Computed values

At the r²SCAN+rVV10 level, orthorhombic PaCl3 (space group Cmcm, No. 63) shows a ΔH_f of -2.16 eV per atom.
At the DFT-r2SCAN level, tetragonal HgTh2 (space group I4/mcm, No. 140) shows a ΔH_f of -0.20 eV per atom.
At the DFT-r2SCAN level, VMnRhIr (space group Pmmm) shows a ΔH_f of -0.45 eV per atom.
According to DFT-r2SCAN, tetragonal Zr2MgY (space group P4mm, No. 99) has a ΔH_f of 0.05 eV per atom.
According to r²SCAN+U, tetragonal Cr2Sr2KF11 (space group I4/mmm, No. 139) has a ΔH_f of -3.52 eV per atom.
According to DFT-r2SCAN, tetragonal AlNi2Zr2 (space group P4/mbm, No. 127) has a ΔH_f of -0.58 eV per atom.
According to r²SCAN+rVV10, orthorhombic Bi3GaBa (space group Pmn21, No. 31) has a ΔH_f of -0.37 eV per atom.
According to r²SCAN+rVV10, La4IrS3 (space group I4/mmm) has a ΔH_f of -1.99 eV per atom.
According to r²SCAN+rVV10, trigonal Sn2GeBr6 (space group P-3m1, No. 164) has a ΔH_f of -0.69 eV per atom.
According to DFT-r2SCAN, orthorhombic Cu2BaS2 (space group Fddd, No. 70) has a ΔH_f of -1.07 eV per atom.
At the DFT-r2SCAN level, triclinic InCa2S4 (space group P-1, No. 2) shows a ΔH_f of -1.61 eV per atom.
According to DFT-r2SCAN, cubic ZnRh3C (space group Pm-3m, No. 221) has a ΔH_f of -0.10 eV per atom.
At the DFT-r2SCAN level, tetragonal SnNiSr (space group P4/nmm, No. 129) shows a ΔH_f of -0.44 eV per atom.
At the DFT-r2SCAN level, monoclinic AmEuSr2O6 (space group P21/c, No. 14) shows a ΔH_f of -3.01 eV per atom.
At the DFT-r2SCAN level, rhombohedral Ti2PSe (space group R3m, No. 160) shows a ΔH_f of -1.25 eV per atom.
At the DFT-r2SCAN level, cubic InZnPtPd (space group F-43m, No. 216) shows a ΔH_f of -0.55 eV per atom.
At the r²SCAN+rVV10 level, triclinic C30H28N2O4 (space group P-1, No. 2) shows a ΔH_f of -0.16 eV per atom.
According to DFT-r2SCAN, tetragonal Zn2PtPd (space group P4/mmm, No. 123) has a ΔH_f of -0.62 eV per atom.
According to r²SCAN+rVV10, monoclinic HgRa2O2I2 (space group C2/m, No. 12) has a ΔH_f of -1.98 eV per atom.
According to r²SCAN+U, CsV2WO8 (space group P-3m1) has a ΔH_f of -2.34 eV per atom.
At the DFT-r2SCAN level, orthorhombic Y8La (space group Fmm2, No. 42) shows a ΔH_f of 0.05 eV per atom.
According to DFT-r2SCAN, monoclinic Ag2Mg3Ba4 (space group C2/m, No. 12) has a ΔH_f of -0.13 eV per atom.
At the DFT-r2SCAN level, cubic Ni6Ca5Ge6 (space group Im-3m, No. 229) shows a ΔH_f of -0.55 eV per atom.
At the r²SCAN+U+rVV10 level, TlBaMnCl5 (space group C2/c) shows a ΔH_f of -1.90 eV per atom.